With GGA-PBE, we obtain for trigonal CGeSiSn (#156) (at 12 gigapascals) (remark: doubtful: the average over energy may be far from the value at the Fermi level itself, and can even change the other way) a density of states within about 0.4 eV of the Fermi level of 0.195 states/eV per atom.
Calculations on hexagonal N6Nb5Ta (#189) ((0001) biaxial strain, ε = -1.6%) with r²SCAN yield a density of states within about 0.4 eV of the Fermi level of 0.163 states/eV per atom.
Calculations on trigonal MoN2W (#164) with r²SCAN (remark: doubtful: the cells may differ in a second way, such as a distortion that only some of them made, so their differences needn't come from the stated change) yield a density of states within about 0.4 eV of the Fermi level of 0.453 states/eV per atom and an energy relative to the Cm order of 26.11 meV/atom.
Calculations on hexagonal Mo3NbSe8 (#187) (lattice fixed to that of NbMo3S8) with r²SCAN (remark: doubtful) yield a density of states within about 0.4 eV of the Fermi level of 0.218 states/eV per atom.
Calculations on orthorhombic Ni3PtSi4 (#26) with PBE+rVV10L yield a density of states within about 0.4 eV of the Fermi level of 0.294 states/eV per atom.
Calculations on GaBi (P4/nmm) (on the lattice of InBi) with GGA-PBE yield a density of states within about 0.4 eV of the Fermi level of 0.433 states/eV per atom.
With r²SCAN, we obtain for trigonal CuO2Zn (#156) (applied [1-100]–[0001] shear of +3.38%) a density of states within about 0.4 eV of the Fermi level of 0.683 states/eV per atom, an energy relative to the unstrained cell of 0.945 meV/atom and a shear stress of 0.775 GPa.
Calculations on monoclinic MoS8Ti2Zr (#12) with GFN1-xTB (tight binding) yield a density of states within about 0.4 eV of the Fermi level of 0.796 states/eV per atom, a shear modulus (Hill average) of 14.50 GPa and a Young's modulus (Hill average) of 36.85 GPa.
Calculations on HfTi4Se10 (P-3m1) (+1.2% biaxial strain in the (0001) plane) with optB88-vdW yield a density of states within about 0.4 eV of the Fermi level of 0.275 states/eV per atom, an energy relative to the unstrained cell of 2.747 meV/atom and a mean in-plane stress, positive in tension of 1.525 GPa.
With LDA, we obtain for monoclinic Sn2Te8TiZr (#10) ((100) biaxial strain, ε = +1.6%) a density of states within about 0.4 eV of the Fermi level of 0.585 states/eV per atom, an energy relative to the unstrained cell of 2.804 meV/atom and a mean in-plane stress, positive in tension of 0.872 GPa.
Calculations on trigonal C4Ta2TiV5 (#156) with GGA-PBEsol yield a density of states within about 0.4 eV of the Fermi level of 0.645 states/eV per atom.
With r²SCAN, we obtain for monoclinic ReS8TaTi2 (#10) a density of states within about 0.4 eV of the Fermi level of 0.464 states/eV per atom.